{"compound": "pristine Ge(001)(2×1)", "system": "band of the antisymmetric Si-H stretch of SiH3 bonded to Si (one mode per cell) at the reacting site after the step Si2H6(g) → Si2H5* + H* (at neighbouring atoms of two dimers in one row (bare Ge and bare Ge)), 2.6 nm² surface cell", "method": "r²SCAN+rVV10", "remark": "not checked against measurements; this method's intensities are noisy on Si and Ge, and weak ones by twofold or more; the product may have lower forms", "IR intensity per cell with the field normal to the surface [km/mol]": 54}